[RPBE] CsAlSiO4 (C2) (remark: doubtful: it includes the strain energy of another functional's geometry): configurational energy (Pna21 ordering taken as zero) = 15.35 meV per atom
[PBE] CsCaClI2 (P4/mmm): formation energy = -1.92 eV/atom
[LDA+U] CsRbMnHgF6 (P4_2/mmc): largest on-site spin moment = 4.398 μB
[EAM (force field)] Co3PtNi3 (R3m): second-order elastic constant C44 = 57.42 GPa, Poisson's ratio (Voigt–Reuss–Hill average) = 0.343, speed of sound (longitudinal, polycrystalline) = 4.843 km/s, aggregate shear-wave velocity V_S = 2.366 km/s, θ_D^el = 350.1 K
[PBEsol] SiP2O7 (P6_3/m): a-axis length = 4.739 Å, c = 12.05 Å, crystallographic density D_x = 2.862 g/cm^3, nearest-neighbor distance averaged over all atoms = 1.550 Å, min. O–1NN distance = 1.521 Å, longest O–X distance (X = first-shell neighbor) = 1.569 Å [experiment: SiP2O7 (AIII, monoclinic, P21/c): density = 3.046 g/cm³ (single crystal, X-ray density, X-ray diffraction)]
[PET-OMat-S (machine-learned potential)] FePb2TaO6 (Fm-3m), -2% (111) biaxial strain: volume per atom = 12.4 Å^3/atom
[PBEsol] Mg2PbZrO6 (Fm-3m) (remark: without LO-TO splitting): highest Γ-point phonon frequency = 862 cm-1
[PBE] ordered Sc0.625In0.375N (Pmm2) (remark: doubtful): directional harmonic mean hole mass ⟨1/m_h*⟩⁻¹ = 0.659 m_0